First-principles data

r2SCAN+D3(BJ) run on MgGeP2 (space group I-42d), Hf substituting for Mg, 1 in 8 (remark: doubtful) finished: total spin magnetic moment of the cell = 1.93 μB, highest spin magnetic moment among all atomic sites = 0.510 μB
GGA-PBEsol run on FeAuSb4 (space group P2/m) finished: atomic volume = 22.4 Å³ per atom
MACE-MPA-0 (machine-learned potential) run on MnPtRhPd6 (space group Cm) (remark: not the ground state) finished: heat of formation = -0.10 eV per atom
MS-B86bl run on MgPtGa3(1 0 0) surface (space group I4mm), thickness t = 5.7 Å (remark: doubtful) finished: D(E) averaged from about 0.2 eV below to about 0.2 eV above E_F = 0.506 states/eV per atom